First-principles data

## gas-phase protolysis Cu(acac)2 + N2H4 → Cu(NH2NH)(acac) + Hacac, Hacac: acetylacetone (enol), acac: acetylacetonate
ωB97X-D3(BJ) results
r_Cu–N (new bond in product 1): 1.90 Å
Mayer bond order of the new Cu-N bond in the first product: 0.64
q_Hirshfeld(Cu) in product 1: 0.32 e
d(H–O) of the new bond in the second product: 1.01 Å
Mayer bond order of the second product's new hydrogen–oxygen bond: 0.86

## gaseous Cu(NH2)(acac)⁻, singlet, anion of: (acetylacetonato)(amido)copper
ωB97X-D3(BJ) results
distance between Cu and N: 1.873 Å
shortest central atom–ligand distance d(Cu–O): 1.937 Å
longest center-to-ligand Cu–O distance: 2.455 Å
smallest ∠(N–Cu–O): 110 deg
maximum N-Cu-O angle: 166 deg
bond angle ∠(O–Cu–O): 84 deg

## intermediate of the gas-phase ligand exchange Cu(Me-amd) + Al(CH3)3 → Cu(CH3) + Al(Me-amd)(CH3)2, singlet, with both the old and the new bonds; Me-amd: N,N'-dimethylacetamidinate
ωB97X-D3(BJ) results
Cu–N distance (bond broken in the reaction): 1.89 Å
copper-nitrogen bond order from Mayer analysis for the bond that the reaction breaks: 0.65
Al–C distance (bond broken in the reaction): 2.33 Å
aluminum-carbon bond order from Mayer analysis for the bond that the reaction breaks: 0.41
r_Cu–C (bond formed during the reaction): 1.95 Å
Mayer bond order of the Cu–C bond formed in the reaction: 0.77

## intermediate of the gas-phase ligand exchange Cu(Me-amd) + AlH3 → CuH + AlH2(Me-amd), singlet, with both the old and the new bonds; Me-amd: N,N'-dimethylacetamidinate
ωB97X-D3(BJ) results
Cu–N distance (bond broken in the reaction): 1.90 Å
copper-nitrogen bond order from Mayer analysis for the bond that the reaction breaks: 0.59
Al–H distance (bond broken in the reaction): 1.84 Å
aluminum-hydrogen bond order from Mayer analysis for the bond that the reaction breaks: 0.39
r_Cu–H (bond formed during the reaction): 1.55 Å
Mayer bond order of the Cu–H bond formed in the reaction: 0.55